Computed values

- hexagonal B4 S1 Sn1 Ti4 (P-6m2, No. 187): PBE net magnetic moment 0.00 μB/atom
- hexagonal Bi1 Sc4 Te3 (P-6m2, No. 187), without spin polarization: r²SCAN volume 26.3 Å³/atom